crystal, symmetry, case, functional, result
Y2ZnTe, No. 63, -, DFT-r2SCAN, calculated band gap 0.00 eV
ScIn3S6, R3, -, r2SCAN+rVV10, lattice thermal conductivity in its best direction at 300 K by the Boltzmann equation in r2SCAN 3.36 W/(m K)
Y4Mg3Zn, P4/mmm, (110) surface, DFT-r2SCAN, surface energy 1.02 J/m2
Ti3Ta2C4, No. 164, -, DFT-r2SCAN, shear modulus 187 GPa; Young's modulus 453 GPa